Ru3GaAl2 (space group Cmmm) by r2SCAN => VLT (10 nm film) 62 %, width of the hyperbolic frequency range 0.00 eV, average interband contribution to Im(ε) in the 800–2500 nm range 8.5
CaNb3S6 (space group P6322) by r2SCAN => VLT (10 nm film) 44 %, width of the hyperbolic frequency range 0.30 eV, average interband contribution to Im(ε) in the 800–2500 nm range 0.03
SrNi2Sb2 (space group I4/mmm) by r2SCAN => VLT (10 nm film) 41 %, width of the hyperbolic frequency range 0.00 eV, average interband contribution to Im(ε) in the 800–2500 nm range 15
Sr2MgAg2 (space group P4/mbm) by r2SCAN => VLT (10 nm film) 52 %, width of the hyperbolic frequency range 0.00 eV, average interband contribution to Im(ε) in the 800–2500 nm range 33
Ca2PdSi (space group R3m) by r²SCAN+rVV10 => VLT (10 nm film) 61 %, width of the hyperbolic frequency range 0.00 eV, average interband contribution to Im(ε) in the 800–2500 nm range 28
Ni2SeS (space group Cmm2) by r2SCAN => VLT (10 nm film) 49 %, width of the hyperbolic frequency range 0.00 eV, average interband contribution to Im(ε) in the 800–2500 nm range 26
Sr3Ag3Zn2 (space group Cmcm) by r2SCAN => VLT (10 nm film) 36 %, width of the hyperbolic frequency range 0.00 eV, average interband contribution to Im(ε) in the 800–2500 nm range 40
CsBa2SnS4 (space group Cmcm) by r²SCAN+rVV10 => VLT (10 nm film) 93 %, width of the hyperbolic frequency range 1.34 eV, average interband contribution to Im(ε) in the 800–2500 nm range 0.00
Sr6IrZn (space group C2/m) by r²SCAN+rVV10 => VLT (10 nm film) 50 %, width of the hyperbolic frequency range 0.00 eV, average interband contribution to Im(ε) in the 800–2500 nm range 29
Y2PCl2 (space group P-3m1) by r²SCAN+rVV10 => VLT (10 nm film) 67 %, width of the hyperbolic frequency range 1.42 eV, average interband contribution to Im(ε) in the 800–2500 nm range 0.04
Cs3RbTl2F9 (space group P-3m1) by r2SCAN => VLT (10 nm film) 94 %, width of the hyperbolic frequency range 0.73 eV, average interband contribution to Im(ε) in the 800–2500 nm range 0.45
CaAgSb2 (space group P4/nmm) by r²SCAN+rVV10 => VLT (10 nm film) 67 %, width of the hyperbolic frequency range 0.00 eV, average interband contribution to Im(ε) in the 800–2500 nm range 37